Computed values

Calculations on N on O's site with added H near the interface of amorphous HfO2 on amorphous InGaZn4O7 (6.7 Å into the amorphous InGaZn4O7 from interface 1) with HISS (remark: one site in one model; a metastable level in HSE06; the glass itself may hold the carrier; the passivant doesn't stay bonded at the defect; includes a wider rearrangement of the stack; an unsure charge correction; its depth differs with its charge; the same calculation in HSE06 missed its lab check) yield a defect level (+6/+5) above E_V of a-InGaZn4O7 of 2.64 eV.